DFT results

PBEsol on r²SCAN geometries predicts that Ga impurity in TiB<sub>2</sub> (space group P6/mmm) (element-rich limits at μ<sub>i</sub> = μ<sub>i</sub>(pure element) or where a vacancy formation energy reaches zero, other compounds neglected) (remark: the same calculation in r2SCAN missed its lab check; may not be converged with the cell's size; this route is in doubt) has an activation energy for Ti-vacancy-mediated diffusion at equilibrium under Ti-rich conditions, referenced to the most stable site of 13.84 eV and an equilibrium E<sub>a</sub> for Ti-vacancy-assisted diffusion from the ground-state site, B-rich of 7.36 eV.
PBEsol on r²SCAN geometries predicts that dissolved Rh in Ti5Si3 (space group P63/mcm) (rich limits set by the pure elements or spontaneous vacancies, ignoring other compounds) (remark: the same calculation in r2SCAN missed its lab check) has an activation energy for Ti-vacancy-mediated diffusion at equilibrium under Ti-rich conditions, referenced to the most stable site of 6.46 eV and an equilibrium E<sub>a</sub> for Ti-vacancy-assisted diffusion from the ground-state site, Si-rich of 4.26 eV.
PBEsol on r²SCAN geometries predicts that dissolved La in RuTi (space group Pm-3m) (rich limits set by the pure elements or spontaneous vacancies, ignoring other compounds) (remark: the same calculation in r2SCAN missed its lab check; this route is in doubt) has an equilibrium E<sub>a</sub> for Ti-vacancy-assisted diffusion from the ground-state site, Ru-rich of 4.32 eV and an activation energy for Ti-vacancy-mediated diffusion at equilibrium under Ti-rich conditions, referenced to the most stable site of 5.83 eV.
optB86b-vdW on r²SCAN geometries gives Sc impurity in TiSi<sub>2</sub> (space group Cmcm) (element-rich limits at μ<sub>i</sub> = μ<sub>i</sub>(pure element) or where a vacancy formation energy reaches zero, other compounds neglected) (remark: the same calculation in r2SCAN missed its lab check; this route is in doubt) an activation energy for Ti-vacancy-mediated diffusion at equilibrium under Ti-rich conditions, referenced to the most stable site of 8.09 eV and an equilibrium E<sub>a</sub> for Ti-vacancy-assisted diffusion from the ground-state site, Si-rich of 6.02 eV.
r2SCAN predicts that Bi impurity in Ti<sub>2</sub>N (space group P4<sub>2</sub>/mnm) (element-rich limits at μ<sub>i</sub> = μ<sub>i</sub>(pure element) or where a vacancy formation energy reaches zero, other compounds neglected) (remark: this method missed its lab check; this route is in doubt) has an activation energy for Ti-vacancy-mediated diffusion at equilibrium under Ti-rich conditions, referenced to the most stable site of 4.10 eV and an equilibrium E<sub>a</sub> for Ti-vacancy-assisted diffusion from the ground-state site, N-rich of 1.90 eV.
PBEsol on r²SCAN geometries gives Rh impurity in TiN (space group Fm-3m) (element-rich limits at μ<sub>i</sub> = μ<sub>i</sub>(pure element) or where a vacancy formation energy reaches zero, other compounds neglected) (remark: the same calculation in r2SCAN missed its lab check) an activation energy for Ti-vacancy-mediated diffusion at equilibrium under Ti-rich conditions, referenced to the most stable site of 5.96 eV, an equilibrium E<sub>a</sub> for N-vacancy-assisted diffusion from the ground-state site, Ti-rich of 3.30 eV, an equilibrium E<sub>a</sub> for Ti-vacancy-assisted diffusion from the ground-state site, N-rich of 2.66 eV and an activation energy for N-vacancy-mediated diffusion at equilibrium under N-rich conditions, referenced to the most stable site of 10.16 eV.